Relaxed structures from a DFT study of these cases:
- MoF6 adsorbed on a full inhibitor layer of butanethiol (bound by BuSH → C4H9S* + ½ H2; 5.9 per nm²) on bare Mo(110)
- the reaction MoF6 → MoF4* + F* + F* at a full inhibitor layer of butanethiol (bound by BuSH → C4H9S* + ½ H2; 5.9 per nm²) on bare Mo(110)
- the reaction MoF6 → MoF5* + F* at a full inhibitor layer of butanethiol (bound by BuSH → C4H9S* + ½ H2; 5.9 per nm²) on bare Mo(110)
- the reaction [C4H9S]* + MoF6 → F* + [C4H9S]MoF5* at a full inhibitor layer of butanethiol (bound by BuSH → C4H9S* + ½ H2; 5.9 per nm²) on bare Mo(110)
- MoF6 adsorbed on a full inhibitor layer of butanethiol (bound by BuSH → C4H9S* + ½ H2; 5.9 per nm²), less one molecule per cell, on bare Mo(110)
- the reaction MoF6 → MoF4* + F* + F* at a full inhibitor layer of butanethiol (bound by BuSH → C4H9S* + ½ H2; 5.9 per nm²), less one molecule per cell, on bare Mo(110)

They can include metastable forms and reference structures, such as a clean host or a free molecule. Learned potentials proposed many of the starting structures, and made any amorphous part.

A slab (C32F6H72Mo89S8), relaxed in r2SCAN+rVV10 with the first 44 atoms held:
207
Lattice="12.9631 0 0 -6.1003 11.8623 0 0 0 30" pbc="T T F"
Mo 6.482 0 6
Mo 9.15 0.539 6
Mo 11.819 1.078 6
Mo 1.525 1.618 6
Mo 4.194 2.157 6
Mo 6.863 2.696 6
Mo 9.532 3.235 6
Mo -0.762 3.774 6
Mo 1.906 4.314 6
Mo 4.575 4.853 6
Mo 7.244 5.392 6
Mo -3.05 5.931 6
Mo -0.381 6.47 6
Mo 2.288 7.01 6
Mo 4.957 7.549 6
Mo 7.625 8.088 6
Mo -2.669 8.627 6
Mo 0 9.166 6
Mo 2.669 9.706 6
Mo 5.338 10.245 6
Mo -4.957 10.784 6
Mo -2.288 11.323 6
Mo 0 0 8.223
Mo 2.669 0.539 8.223
Mo 5.338 1.078 8.223
Mo 8.007 1.618 8.223
Mo 10.676 2.157 8.223
Mo 0.381 2.696 8.223
Mo 3.05 3.235 8.223
Mo 5.719 3.774 8.223
Mo 8.388 4.314 8.223
Mo -1.906 4.853 8.223
Mo 0.763 5.392 8.223
Mo 3.431 5.931 8.223
Mo 6.1 6.47 8.223
Mo 8.769 7.01 8.223
Mo -1.525 7.549 8.223
Mo 1.144 8.088 8.223
Mo 3.813 8.627 8.223
Mo 6.482 9.166 8.223
Mo -3.813 9.706 8.223
Mo -1.144 10.245 8.223
Mo 1.525 10.784 8.223
Mo 4.194 11.323 8.223
Mo 9.147 0.553 10.432
Mo 11.793 1.103 10.436
Mo 4.19 2.15 10.449
Mo 6.847 2.731 10.423
Mo 9.518 3.228 10.421
Mo -0.793 3.746 10.44
Mo 1.914 4.322 10.432
Mo 7.245 5.382 10.426
Mo 9.908 5.918 10.446
Mo 7.604 8.098 10.431
Mo -2.652 8.607 10.416
Mo 5.348 10.211 10.443
Mo -4.952 10.799 10.437
Mo -2.3 11.331 10.428
Mo 0.398 11.855 10.432
Mo 1.544 1.635 10.496
Mo 4.559 4.839 10.45
Mo -0.366 6.49 10.47
Mo 2.284 7.022 10.499
Mo 4.954 7.554 10.51
Mo 0.026 9.182 10.487
Mo 2.641 9.681 10.512
Mo 5.337 1.082 12.528
Mo 0.701 5.326 12.542
Mo 12.93 0.017 12.57
Mo 8.011 1.664 12.552
Mo 0.353 2.689 12.632
Mo 5.753 3.796 12.618
Mo -2.004 4.791 12.569
Mo 3.452 5.844 12.64
Mo 6.149 6.49 12.612
Mo 8.761 6.984 12.573
Mo -1.549 7.534 12.586
Mo -3.747 9.673 12.557
Mo -1.16 10.202 12.566
Mo 4.232 11.225 12.565
Mo 2.648 0.484 12.723
Mo 10.689 2.118 12.728
Mo 8.377 4.314 12.659
Mo 6.581 9.266 12.706
Mo 1.555 10.919 12.695
Mo 3.01 3.235 12.795
Mo 3.865 8.648 12.799
Mo 1.126 8.046 12.98
S 9.087 0.454 14.322
S -4.822 10.897 14.341
S 4.019 1.699 14.416
S -2.785 6.355 14.421
S 5.577 7.983 14.429
S 0.262 9.912 14.404
F 0.182 4.974 14.616
F 2.662 8.104 14.619
S -0.801 1.96 14.681
S 7.105 3.652 14.658
Mo 1.907 6.01 14.745
F 2.355 3.982 14.751
F 3.875 5.854 14.815
F 0.438 7.317 15.023
H 7.483 5.86 15.604
H -2.258 8.289 15.712
H -1.252 4.066 15.822
H 1.519 0.7 15.971
H 4.266 3.445 15.999
C 7.134 4.911 16.02
C -2.65 7.315 16.016
C 4.049 2.385 16.145
C -4.768 11.495 16.095
C 8.986 0.733 16.156
H 8.946 1.822 16.231
C -1.051 3.053 16.16
C 5.166 8.101 16.227
C 0.168 10.089 16.229
H -3.688 7.453 16.332
H 4.359 8.834 16.286
H 6.102 5.036 16.362
H 0.084 11.167 16.384
H 8.02 0.335 16.471
H 11.084 0.453 16.485
H 6.045 1.725 16.547
H 3.03 2.307 16.524
H 1.03 3.361 16.521
H 4.748 7.122 16.463
H -0.787 9.633 16.497
H -2.751 10.893 16.485
H -5.784 11.378 16.478
H 2.262 9.831 16.608
H 11.019 2.661 16.654
H 9.061 4.289 16.713
F 1.92 5.82 16.746
H -0.788 6.526 16.729
H 7.214 7.86 16.836
C 10.14 0.154 16.949
H 1.308 8.396 16.917
H 4.016 10.922 16.916
C 5.067 1.718 17.042
C 1.31 9.484 17.018
H 6.612 9.503 16.968
C -3.73 10.842 16.977
C 0.165 2.969 17.062
C 8.044 4.382 17.115
C -1.811 6.657 17.089
C 6.338 8.455 17.116
H -3.957 9.78 17.12
H 4.795 0.673 17.216
H 0.371 1.918 17.295
H -2.203 5.66 17.307
H 7.727 3.367 17.382
H -0.191 4.787 18.117
H 8.383 6.251 18.116
H -1.565 8.537 18.089
H 2.67 0.748 18.162
H 5.428 3.497 18.191
C -3.683 11.558 18.327
C 10.094 0.633 18.4
H 10.01 1.726 18.416
C 5.158 2.452 18.38
C 0.01 3.745 18.361
C 8.06 5.237 18.374
C -1.814 7.506 18.359
C 1.195 9.872 18.49
C 5.998 8.206 18.583
H 1.171 10.964 18.583
H 2.107 4.105 18.663
H 5.762 7.146 18.715
H 12.225 0.655 18.764
H 7.04 5.33 18.761
H -2.83 7.549 18.768
H 5.081 8.744 18.836
H -4.688 11.563 18.765
H 9.188 0.253 18.884
H 7.156 1.755 18.869
H 4.17 2.479 18.85
H -0.855 3.365 18.923
H 0.239 9.513 18.884
H -1.696 10.893 18.885
H 0.166 6.935 19.03
H 3.286 9.731 19.002
H 9.991 4.551 19.088
C 11.324 0.208 19.189
C 1.268 3.674 19.215
H 2.4 8.219 19.201
H 5.347 10.985 19.169
C 6.165 1.817 19.329
H 8.042 8.092 19.302
C 2.334 9.304 19.321
C -2.702 10.939 19.311
C -0.847 7.022 19.432
H 1.512 2.638 19.475
C 8.968 4.665 19.455
C 7.113 8.618 19.532
H 7.317 9.689 19.458
H 5.864 0.802 19.599
H -2.995 9.92 19.571
H 8.62 3.68 19.773
H -1.136 6.041 19.813
H 1.155 4.232 20.147
H 11.26 0.518 20.234
H -2.647 11.52 20.233
H 6.262 2.392 20.252
H 9 5.31 20.336
H -0.822 7.714 20.278
H 2.211 9.525 20.383
H 6.856 8.4 20.57

A slab (C32F6H72Mo89S8), relaxed in r2SCAN+rVV10 with the first 44 atoms held:
207
Lattice="12.9631 0 0 -6.1003 11.8623 0 0 0 30" pbc="T T F"
Mo 6.482 0 6
Mo 9.15 0.539 6
Mo 11.819 1.078 6
Mo 1.525 1.618 6
Mo 4.194 2.157 6
Mo 6.863 2.696 6
Mo 9.532 3.235 6
Mo -0.762 3.774 6
Mo 1.906 4.314 6
Mo 4.575 4.853 6
Mo 7.244 5.392 6
Mo -3.05 5.931 6
Mo -0.381 6.47 6
Mo 2.288 7.01 6
Mo 4.957 7.549 6
Mo 7.625 8.088 6
Mo -2.669 8.627 6
Mo 0 9.166 6
Mo 2.669 9.706 6
Mo 5.338 10.245 6
Mo -4.957 10.784 6
Mo -2.288 11.323 6
Mo 0 0 8.223
Mo 2.669 0.539 8.223
Mo 5.338 1.078 8.223
Mo 8.007 1.618 8.223
Mo 10.676 2.157 8.223
Mo 0.381 2.696 8.223
Mo 3.05 3.235 8.223
Mo 5.719 3.774 8.223
Mo 8.388 4.314 8.223
Mo -1.906 4.853 8.223
Mo 0.763 5.392 8.223
Mo 3.431 5.931 8.223
Mo 6.1 6.47 8.223
Mo 8.769 7.01 8.223
Mo -1.525 7.549 8.223
Mo 1.144 8.088 8.223
Mo 3.813 8.627 8.223
Mo 6.482 9.166 8.223
Mo -3.813 9.706 8.223
Mo -1.144 10.245 8.223
Mo 1.525 10.784 8.223
Mo 4.194 11.323 8.223
Mo 9.148 0.554 10.434
Mo 11.793 1.105 10.441
Mo 4.188 2.147 10.449
Mo 6.844 2.732 10.42
Mo 9.517 3.231 10.422
Mo -0.795 3.746 10.442
Mo 1.913 4.319 10.432
Mo 4.56 4.841 10.448
Mo 7.243 5.388 10.428
Mo 9.908 5.917 10.446
Mo 7.604 8.101 10.431
Mo -2.639 8.599 10.398
Mo 5.35 10.21 10.445
Mo -4.954 10.799 10.439
Mo -2.302 11.332 10.426
Mo 0.398 11.854 10.433
Mo 1.544 1.636 10.499
Mo -0.362 6.486 10.469
Mo 2.284 7.023 10.496
Mo 4.955 7.556 10.511
Mo 0.027 9.18 10.487
Mo 2.642 9.68 10.516
Mo 5.334 1.076 12.525
Mo 8.002 1.675 12.545
Mo 0.696 5.322 12.536
Mo -3.723 9.67 12.527
Mo 12.914 0.048 12.568
Mo 0.352 2.686 12.642
Mo 5.748 3.796 12.61
Mo -2.007 4.79 12.578
Mo 3.455 5.849 12.626
Mo 6.154 6.502 12.62
Mo 8.76 6.98 12.572
Mo -1.547 7.536 12.585
Mo -1.159 10.196 12.574
Mo 4.222 11.217 12.567
Mo 2.65 0.486 12.749
Mo 10.687 2.12 12.738
Mo 8.377 4.317 12.657
Mo 6.585 9.283 12.731
Mo 1.558 10.924 12.697
Mo 3.011 3.237 12.787
Mo 3.895 8.647 12.811
Mo 1.132 8.038 12.972
S 9.081 0.471 14.304
S -4.863 10.78 14.275
S 4.033 1.716 14.412
S -2.79 6.379 14.427
S 0.269 9.904 14.407
S 5.613 7.984 14.493
S 7.106 3.635 14.645
F 0.187 4.962 14.62
F 2.667 8.104 14.61
S -0.774 1.891 14.681
F 2.367 3.99 14.73
Mo 1.91 6.017 14.733
F 3.88 5.844 14.775
F 0.442 7.312 15.035
H 7.521 5.823 15.614
H -2.439 8.319 15.772
H -1.158 3.951 15.913
H 4.308 3.474 15.972
C 7.167 4.874 16.024
C -2.751 7.307 16.048
C 8.973 0.708 16.135
C 4.073 2.42 16.13
C -4.98 10.546 16.09
H 8.99 1.794 16.248
C -0.916 2.936 16.22
H 7.907 9.464 16.194
C 0.102 10.051 16.233
H 1.173 3.237 16.323
H 4.388 7.17 16.333
C 4.997 8.07 16.254
H 4.326 8.928 16.267
H 7.987 0.345 16.434
H 6.14 5.01 16.38
H 9.165 7.346 16.365
H 7.035 11.009 16.378
H -0.019 11.125 16.398
H 11.056 0.35 16.472
H 3.052 2.36 16.506
H -0.85 9.564 16.452
H -2.875 10.707 16.462
H 6.053 1.721 16.552
H 9.099 4.234 16.686
F 1.995 5.864 16.733
H -0.831 6.646 16.738
H 2.184 9.836 16.712
H 2.323 0.318 16.787
H 11.205 2.515 16.776
H 3.945 10.818 16.771
C 10.095 0.041 16.897
C -3.814 11.09 16.879
C 5.072 1.746 17.041
C 0.392 2.871 16.989
H 1.248 8.38 16.965
C 8.084 4.316 17.098
C -1.861 6.686 17.102
H 6.919 7.547 17.102
C 1.22 9.467 17.071
H 4.772 0.712 17.233
H 0.624 1.821 17.222
H 7.769 3.294 17.339
H -2.17 5.65 17.28
C 6.028 8.125 17.366
H 6.352 9.154 17.533
H -0.021 4.682 18.056
H 5.488 3.534 18.156
H 8.41 6.158 18.153
H -1.729 8.53 18.195
C 0.413 3.703 18.272
C -3.949 10.681 18.346
C 10.041 0.393 18.38
C 5.173 2.506 18.363
C 8.107 5.132 18.382
C -1.919 7.472 18.411
H -3.982 9.588 18.405
H 10.04 1.483 18.491
H 1.455 3.913 18.529
C 1.021 9.851 18.536
H 5.252 6.507 18.555
H 1.005 10.943 18.629
H 12.156 0.173 18.74
C 5.439 7.58 18.668
H -4.913 11.034 18.728
H 9.095 0.045 18.808
H 4.177 2.587 18.814
H 7.092 5.198 18.786
H -2.934 7.434 18.825
H 4.457 8.03 18.832
H 7.128 1.733 18.898
H 0.036 9.507 18.867
H -1.852 10.887 18.858
H 10.062 4.473 19.046
H 0.091 6.953 19.027
H 5.123 10.569 19.048
C 5.112 11.658 19.142
H 3.272 0.445 19.236
H -1.321 2.789 19.23
H 3.075 9.641 19.176
C -2.829 11.215 19.224
C 6.136 1.853 19.344
C 9.041 4.544 19.429
C -0.919 6.973 19.444
H 2.114 8.174 19.355
C 2.087 9.263 19.445
C -0.284 3.048 19.455
H 5.786 0.861 19.638
H 0.227 2.124 19.744
H 8.725 3.536 19.713
H 7.329 7.426 19.732
H -1.16 5.957 19.762
C 6.333 7.85 19.871
H 6.456 8.925 20.032
H 11.18 0.043 20.204
H 6.25 2.45 20.251
H -0.292 3.703 20.329
H 9.068 5.153 20.336
H -0.912 7.608 20.333
H -2.93 10.868 20.255
H 1.909 9.515 20.492
H 5.912 7.424 20.783

A slab (C32F6H72Mo89S8), relaxed in r2SCAN+rVV10 with the first 44 atoms held:
207
Lattice="12.9631 0 0 -6.1003 11.8623 0 0 0 30" pbc="T T F"
Mo 6.482 0 6
Mo 9.15 0.539 6
Mo 11.819 1.078 6
Mo 1.525 1.618 6
Mo 4.194 2.157 6
Mo 6.863 2.696 6
Mo 9.532 3.235 6
Mo -0.762 3.774 6
Mo 1.906 4.314 6
Mo 4.575 4.853 6
Mo 7.244 5.392 6
Mo -3.05 5.931 6
Mo -0.381 6.47 6
Mo 2.288 7.01 6
Mo 4.957 7.549 6
Mo 7.625 8.088 6
Mo -2.669 8.627 6
Mo 0 9.166 6
Mo 2.669 9.706 6
Mo 5.338 10.245 6
Mo -4.957 10.784 6
Mo -2.288 11.323 6
Mo 0 0 8.223
Mo 2.669 0.539 8.223
Mo 5.338 1.078 8.223
Mo 8.007 1.618 8.223
Mo 10.676 2.157 8.223
Mo 0.381 2.696 8.223
Mo 3.05 3.235 8.223
Mo 5.719 3.774 8.223
Mo 8.388 4.314 8.223
Mo -1.906 4.853 8.223
Mo 0.763 5.392 8.223
Mo 3.431 5.931 8.223
Mo 6.1 6.47 8.223
Mo 8.769 7.01 8.223
Mo -1.525 7.549 8.223
Mo 1.144 8.088 8.223
Mo 3.813 8.627 8.223
Mo 6.482 9.166 8.223
Mo -3.813 9.706 8.223
Mo -1.144 10.245 8.223
Mo 1.525 10.784 8.223
Mo 4.194 11.323 8.223
Mo 9.149 0.562 10.433
Mo 11.798 1.107 10.435
Mo 6.85 2.741 10.433
Mo 9.517 3.243 10.437
Mo 1.895 4.319 10.449
Mo 7.238 5.372 10.449
Mo -3.048 5.927 10.445
Mo 7.596 8.105 10.431
Mo -2.657 8.602 10.411
Mo -0.022 9.185 10.429
Mo -4.959 10.791 10.441
Mo -2.311 11.332 10.425
Mo 0.401 11.853 10.42
Mo 1.547 1.631 10.497
Mo 4.196 2.153 10.46
Mo -0.766 3.741 10.451
Mo 4.547 4.853 10.453
Mo -0.387 6.487 10.484
Mo 2.306 7.022 10.471
Mo 4.951 7.548 10.514
Mo 2.675 9.715 10.464
Mo 5.342 10.209 10.457
Mo 5.387 1.055 12.512
Mo 8.78 7.003 12.525
Mo 1.098 8.128 12.518
Mo 0.005 0.011 12.56
Mo 8.024 1.663 12.564
Mo -1.948 4.796 12.552
Mo 0.739 5.358 12.598
Mo 6.059 6.46 12.603
Mo -3.734 9.636 12.57
Mo -1.133 10.162 12.558
Mo 4.241 11.242 12.576
Mo 2.701 0.43 12.706
Mo 10.699 2.13 12.685
Mo 3.069 3.259 12.685
Mo 5.732 3.785 12.674
Mo 8.367 4.342 12.734
Mo 3.39 5.884 12.721
Mo 6.577 9.238 12.743
Mo 1.571 10.884 12.691
Mo 0.369 2.651 12.757
Mo -1.567 7.443 12.828
Mo 3.844 8.683 12.879
S 9.05 0.416 14.335
F 1.709 3.17 14.293
S -4.842 10.882 14.343
S 4.038 1.728 14.354
S -3.081 6.028 14.409
S 0.346 9.763 14.352
S 5.563 7.894 14.46
S -0.944 1.982 14.72
S 7.071 3.571 14.702
F 0.493 5.195 14.734
Mo 1.471 6.918 14.666
F -0.614 7.384 14.809
F 3.203 5.884 14.869
F 2.838 8.45 14.856
H -1.155 4.22 15.658
H 7.207 5.776 15.711
H -2.878 7.973 15.727
H 1.382 0.689 15.986
H 4.032 3.475 15.956
C -3.103 6.952 16.044
C 8.961 0.851 16.139
H 8.983 1.942 16.116
C 3.888 2.4 16.083
C -1.072 3.224 16.084
C 6.933 4.79 16.093
C 0.083 10.173 16.13
H -0.121 11.248 16.11
C -4.883 11.478 16.096
C 5.139 7.945 16.26
H 4.278 8.609 16.321
H 2.85 2.235 16.375
H 5.877 4.817 16.378
H 8.816 6.91 16.356
H -0.839 9.641 16.377
H 7.05 11.336 16.432
H 7.968 0.54 16.472
H 1.014 3.398 16.479
H 4.791 6.933 16.474
H 11.037 0.56 16.566
H 5.883 1.848 16.645
H 10.953 2.981 16.596
H -2.875 10.893 16.564
H -1.144 6.417 16.717
F 1.283 6.817 16.66
H 2.145 10.232 16.71
H 8.856 4.29 16.89
C 10.072 0.291 17.004
C 0.114 3.103 17.024
H 7.146 7.785 17.041
H 1.345 8.71 17.039
H 6.522 9.423 16.961
C -3.872 10.837 17.016
H 3.937 11.059 17.029
C 4.872 1.799 17.065
C -2.153 6.486 17.122
C 1.21 9.791 17.06
H 4.643 0.741 17.227
C 7.816 4.317 17.236
C 6.247 8.389 17.185
H -4.096 9.773 17.152
H 0.239 2.053 17.321
H 7.554 3.281 17.479
H -2.434 5.494 17.486
H -1.957 8.485 17.874
H -0.104 5.008 17.962
H 2.485 0.744 18.21
H 5.075 3.597 18.222
C -0.02 3.966 18.27
H 7.992 6.193 18.275
C -2.156 7.486 18.28
C 9.972 0.855 18.422
H 9.933 1.949 18.37
C 4.826 2.545 18.398
C -3.882 11.555 18.366
C 7.715 5.16 18.502
C 0.917 10.221 18.493
C 5.774 8.281 18.634
H 0.829 11.312 18.553
H 2.085 4.161 18.688
H -3.158 7.539 18.725
H 3.802 2.541 18.783
H -0.945 3.705 18.804
H 6.671 5.192 18.834
H 5.468 7.249 18.833
H 4.87 8.888 18.757
H -0.055 9.816 18.793
H -4.906 11.567 18.756
H 9.027 0.539 18.877
H 12.083 0.809 18.89
H -0.121 7.138 18.917
H -1.924 10.9 19.017
H 6.79 1.901 19.068
C 1.177 3.827 19.197
H 2.966 10.114 19.193
C 11.142 0.432 19.299
H 9.646 4.599 19.32
C 5.764 1.955 19.443
C -1.123 7.168 19.352
H 2.043 8.632 19.431
C -2.95 10.929 19.391
H 5.118 11.205 19.359
H 1.323 2.787 19.51
C 1.982 9.722 19.46
H 7.138 9.745 19.47
C 8.597 4.633 19.627
H 7.722 8.086 19.57
C 6.829 8.712 19.642
H -3.246 9.902 19.616
H 5.461 0.943 19.716
H -1.317 6.197 19.814
H 8.305 3.62 19.913
H 1.061 4.434 20.098
H -1.133 7.922 20.144
H 11.042 0.816 20.316
H -2.95 11.493 20.326
H 5.773 2.559 20.353
H 8.532 5.264 20.515
H 1.771 10.026 20.488
H 6.456 8.643 20.665

A slab (C32F6H72Mo89S8), relaxed in r2SCAN+rVV10 with the first 44 atoms held:
207
Lattice="12.9631 0 0 -6.1003 11.8623 0 0 0 30" pbc="T T F"
Mo 6.482 0 6
Mo 9.15 0.539 6
Mo 11.819 1.078 6
Mo 1.525 1.618 6
Mo 4.194 2.157 6
Mo 6.863 2.696 6
Mo 9.532 3.235 6
Mo -0.762 3.774 6
Mo 1.906 4.314 6
Mo 4.575 4.853 6
Mo 7.244 5.392 6
Mo -3.05 5.931 6
Mo -0.381 6.47 6
Mo 2.288 7.01 6
Mo 4.957 7.549 6
Mo 7.625 8.088 6
Mo -2.669 8.627 6
Mo 0 9.166 6
Mo 2.669 9.706 6
Mo 5.338 10.245 6
Mo -4.957 10.784 6
Mo -2.288 11.323 6
Mo 0 0 8.223
Mo 2.669 0.539 8.223
Mo 5.338 1.078 8.223
Mo 8.007 1.618 8.223
Mo 10.676 2.157 8.223
Mo 0.381 2.696 8.223
Mo 3.05 3.235 8.223
Mo 5.719 3.774 8.223
Mo 8.388 4.314 8.223
Mo -1.906 4.853 8.223
Mo 0.763 5.392 8.223
Mo 3.431 5.931 8.223
Mo 6.1 6.47 8.223
Mo 8.769 7.01 8.223
Mo -1.525 7.549 8.223
Mo 1.144 8.088 8.223
Mo 3.813 8.627 8.223
Mo 6.482 9.166 8.223
Mo -3.813 9.706 8.223
Mo -1.144 10.245 8.223
Mo 1.525 10.784 8.223
Mo 4.194 11.323 8.223
Mo 9.156 0.535 10.422
Mo 11.813 1.114 10.436
Mo 9.521 3.229 10.429
Mo 1.882 4.349 10.43
Mo 7.235 5.363 10.442
Mo 9.911 5.921 10.45
Mo 7.602 8.094 10.436
Mo -2.68 8.597 10.397
Mo -0.012 9.187 10.412
Mo 2.682 9.692 10.444
Mo -4.945 10.798 10.444
Mo 0.419 11.843 10.431
Mo 1.542 1.641 10.499
Mo 4.195 2.17 10.465
Mo 6.822 2.71 10.463
Mo -0.78 3.76 10.467
Mo 4.559 4.841 10.457
Mo -0.394 6.486 10.458
Mo 2.306 7.028 10.454
Mo 4.96 7.53 10.512
Mo 5.349 10.206 10.458
Mo -2.285 11.352 10.49
Mo 8.067 1.626 12.547
Mo 1.084 8.154 12.544
Mo -1.251 10.129 12.511
Mo 4.256 11.277 12.542
Mo 0.016 0.005 12.568
Mo 2.937 3.354 12.624
Mo 8.379 4.291 12.647
Mo -1.968 4.831 12.577
Mo 0.755 5.421 12.592
Mo 6.106 6.443 12.609
Mo 8.775 6.989 12.558
Mo -3.789 9.661 12.583
Mo 2.708 0.534 12.697
Mo 5.561 0.88 12.731
Mo 10.695 2.129 12.696
Mo 5.704 3.723 12.709
Mo 3.426 5.91 12.732
Mo -1.525 7.514 12.702
Mo 6.545 9.23 12.7
Mo 1.585 10.805 12.707
Mo 0.34 2.709 12.763
Mo 3.788 8.601 12.852
S 4.192 2.129 14.225
S 9.14 0.46 14.334
F 1.668 3.245 14.318
S -2.85 6.332 14.441
S 5.561 7.928 14.434
S -4.786 10.964 14.365
S -0.118 11.042 14.393
F 0.001 8.004 14.504
Mo 1.879 7.022 14.648
S -0.938 2.028 14.736
S 7.217 3.662 14.687
F 0.601 5.481 14.735
F 3.452 5.792 14.925
F 2.942 8.71 15.005
H 7.443 5.927 15.547
H -0.948 4.315 15.569
H -2.487 8.344 15.666
C 4.307 2.645 15.995
C -1.012 3.336 16.038
H 3.885 3.654 16.002
C 7.128 4.977 15.983
C -2.748 7.336 16.003
C 8.989 0.963 16.116
H 9.086 2.048 16.056
H 5.388 2.713 16.145
C 5.652 8.359 16.237
C -0.327 10.98 16.228
H 6.722 11.196 16.203
C -5.154 11.285 16.154
H 1.196 0.476 16.293
H 6.074 5.052 16.254
H 5.371 9.415 16.268
H 7.958 0.737 16.395
H -3.777 7.349 16.373
H -1.343 10.616 16.397
H 5.83 0.162 16.545
H 1.059 3.185 16.49
H 10.969 3.234 16.51
H 6.712 8.259 16.485
H 1.704 10.34 16.507
H -0.769 6.79 16.62
F 1.565 7.059 16.622
H 11.005 0.557 16.703
H 3.721 0.688 16.681
H 0.54 9.073 16.743
H 9.033 4.522 16.857
H 3.728 7.666 16.912
H -4.57 9.34 16.864
C 0.715 10.135 16.927
C 3.672 1.726 17.018
C 0.113 3.119 17.034
H 4.983 6.457 16.983
C -1.782 6.807 17.032
C 9.994 0.363 17.074
H 2.613 1.965 17.139
C 4.781 7.517 17.148
H 3.773 11.138 17.129
C 7.982 4.569 17.17
C -4.477 10.387 17.164
H -3.403 10.597 17.213
H -2.041 5.776 17.291
H 0.043 2.105 17.451
H 7.708 3.553 17.483
H 0.242 5.134 17.733
H -1.638 8.72 17.985
H 8.083 6.532 18.054
H 5.463 1.669 18.205
C 0.117 4.139 18.163
C -1.818 7.68 18.284
C 4.394 1.863 18.359
H 9.877 2.087 18.352
C 7.837 5.508 18.362
C 0.717 10.414 18.429
H 6.766 10.404 18.437
C 9.822 0.997 18.457
C -5.123 10.597 18.532
C 5.011 7.849 18.62
H 0.785 11.496 18.603
H 4.325 2.902 18.702
H 2.207 3.954 18.678
H -0.855 4.124 18.674
H 6.788 5.53 18.675
H -2.825 7.66 18.71
H 8.816 0.779 18.832
H 4.703 8.883 18.812
H 2.82 10.122 18.823
H -5.03 11.653 18.808
H 0.199 7.214 18.904
H 6.079 7.798 18.86
H 1.872 8.644 18.865
H -0.239 10.102 18.863
H 11.868 0.808 19.137
C 1.862 9.701 19.132
H -2.174 11.745 19.088
C 1.232 3.891 19.168
H 9.771 5.075 19.243
H 3.176 6.879 19.236
C -0.801 7.265 19.338
C 3.853 0.921 19.422
H 4.607 5.878 19.426
H 8.265 8.663 19.409
C 10.863 0.537 19.467
C 8.718 5.099 19.535
C 4.23 6.9 19.521
H 2.803 1.131 19.635
H 1.145 2.9 19.624
C -4.55 9.722 19.635
H 4.738 11.315 19.6
H -1.037 6.28 19.745
H -3.477 9.884 19.762
H 8.451 4.1 19.891
H 1.22 4.631 19.971
H -0.781 7.972 20.171
H 1.793 9.787 20.219
H 4.409 1.01 20.357
H 10.695 0.996 20.443
H 8.62 5.79 20.374
H 4.298 7.186 20.572
H -5.037 9.928 20.59
